Simulation summary

* Ta6Mo5Co in Immm, neutral missing Mo atom (site 3 of 3), periodic cell with 24 atoms: r2SCAN DOS within ~0.4 eV of EF 0.662 states/eV per atom
* PtPd3Ga4 in R3, Co-for-Pd substitution, 1 of 12 replaced: PBEsol ΔE_sub 1.18 eV
* Pd3In in Pm-3m, Sr-for-In substitution, 1 of 8 replaced: optPBE-vdW ΔE_sub 0.09 eV
* V2AlN in R-3m: r2SCAN ΔEf -0.81 eV/atom
* ordered GaP0.375As0.625 in R3m, neutral missing As atom (site 1 of 5), 48-atom simulation cell, with respect to the elemental phases: HSE06 (remark: doubtful: it includes the strain energy of another functional's geometry) formation energy 3.79 eV
* BaRhCu2 in R3m: LDA (remark: doubtful: it includes the strain energy of another functional's geometry) ΔEf -0.04 eV/atom
* Nb3Al5 in P4/mmm: r2SCAN lattice constant a 3.961 Å, c-axis lattice parameter 8.285 Å
* Sn2Pt2S5Se3 in Pm: r2SCAN+D3(BJ) calculated largest Eg near the Fermi energy 0.787 eV, calculated gap between the highest occupied and lowest unoccupied levels 0.787 eV
* ordered HfS1.5Se0.5 in Pm, 2D sheet, N = 3 layers: HISS+SOC (remark: doubtful) EA 5.03 eV
* PtCo2NiGe4 in Pm: PET-OMat-S (machine-learned potential) VRH shear modulus G 57.52 GPa, aggregate Young's modulus Y (VRH) 152.4 GPa, Γ-point frequency of the computational cell's topmost phonon branch 281.2 1/cm, energy relative to the composition-weighted average of PtNi3Ge4 and PtCo3Ge4 in their Pm forms 2.748 meV atom⁻¹, isotropic Poisson ratio (VRH) 0.324, vL (polycrystal) 4.794 km/s
* Cd2Zn2S3Se in R3m: PBEsol conduction-band effective mass 0.12 m0
* CeCo12B6 in R-3m: r2SCAN (remark: doubtful) DOS within ~0.4 eV of EF 0.730 states/eV per atom, spin polarization near EF -39.54 %, highest spin moment of any atom 1.261 μ_B
* BaIr2Sn2 in Fddd, (010) surface, 5.8 Å film: r2SCAN+D3(BJ) E_surf 1.20 J/m²
* BaRh3Ge2 in P6/mmm, As-for-Ge substitution, 1 of 12 replaced: optPBE-vdW (remark: doubtful: it includes the strain energy of another functional's geometry) ΔE_sub 0.02 eV
* ScNbPd14 in P4/mmm: r2SCAN+SOC DOS within ~0.4 eV of EF 0.908 states/eV per atom
* Sr2PtPd3 in R-3m, neutral interstitial H atom, periodic cell with 24 atoms: r2SCAN DOS within ~0.4 eV of EF 0.422 states/eV per atom
* wurtzite GaAs in P63mc, Pt substituting for Ga, 2.78% Pt: HSE06 (remark: doubtful) calculated largest Eg near the Fermi energy 0.496 eV, net spin magnetisation per cell 0.500 μ_B, highest spin moment of any atom 0.103 μ_B; vs measured: undoped GaAs (zincblende, F-43m): band gap 1.43 eV
* ordered Hf0.75Zr0.25O2 in C2/m, neutral missing O atom (site 1 of 3), 36-atom simulation cell, with respect to the elemental phases: HSE06 (remark: doubtful: two programs disagree under PBEsol) formation energy 7.00 eV
* Ta4Nb4AsP7 in Cm, Mo-for-Ta substitution (site 2 of 4), 1 of 8 replaced: PET-OMat-S (machine-learned potential) ΔE_sub 0.69 eV
* Sr4Zn2AlSi5 in P-6m2, Ag-for-Zn substitution, 1 of 6 replaced: r2SCAN (remark: doubtful: the cells may differ in a second way, such as a distortion that only some of them made, so their differences needn't come from the stated change) DOS within ~0.4 eV of EF 0.354 states/eV per atom
* KNaS in P4/nmm, neutral K-on-Na antisite, periodic cell with 24 atoms: r2SCAN avg. 1NN radial relaxation around the defect (+ outward, − inward) 0.136 Å, maximum host-atom displacement 0.136 Å
* ZrPtPdIn in F-43m: HSE06 (remark: doubtful: it includes the strain energy of another functional's geometry) ΔEf -0.97 eV/atom
* Mg2La3Ag in P4/mmm, Zn-for-Ag substitution, 1 of 4 replaced: r2SCAN ΔE_sub -0.04 eV
* Sc2ZnSnN4 in Pm, Mg-for-Zn substitution, 1 of 4 replaced: r2SCAN+SOC calculated largest Eg near the Fermi energy 1.313 eV, calculated gap between the highest occupied and lowest unoccupied levels 1.313 eV